DFT results

MS2 run on Cl₃HRb₄ (space group I4/mmm) (remark: doubtful: it includes the strain energy of another functional's geometry) finished: energy relative to the P4/mmm ordering = 0.123 meV per atom
DFT (PBE) run on ScAlN₂ (scandium aluminum nitride) (space group R3̄m) (remark: doubtful: it includes the strain energy of another functional's geometry) finished: energy relative to the P4/mmm ordering = -102.5 meV per atom